crystal	space group	system	functional	result
VCr2Co6Al3	Immm	-	r²SCAN	cell volume per atom 11.5 Å³ per atom
Au1 Cu1 O2	R-3m	-	MACE-MPA-0 (machine-learned potential)	cell volume per atom 14.6 Å³ per atom
In2 S1 Se2	Imm2	-	PET-OMAD-S (machine-learned potential)	cell volume per atom 27.6 Å³ per atom
Cu4 Nb1 Zn1	F-43m	-	r²SCAN	formation energy from the elements 0.09 eV per atom
SiS	Cmc21	+1% biaxial strain in the (010) plane	HSE06+D3(BJ)	strain-induced change in total energy 1.812 meV/atom; mean biaxial stress (tension positive) 1.344 GPa
Pt1 Ru1 W2	Pmmm	-	r²SCAN	electronic density of states near the Fermi level (within about 0.2 eV) 0.509 states/eV per atom; mean magnitude of the group velocity on the Fermi surface 5.431 10⁵ m/s; unscreened plasma energy averaged over polarisation directions 6.116 eV; direction-averaged ρλ 9.188 10⁻¹⁶ Ω m²
Ge1 In2 Te4	R-3m	-	r2SCAN+rVV10	electronic density of states near the Fermi level (within about 0.2 eV) 0.193 states/eV per atom
Cd4HgSeTe4	I-4	-	GGA-PBEsol	cell volume per atom 32.9 Å³ per atom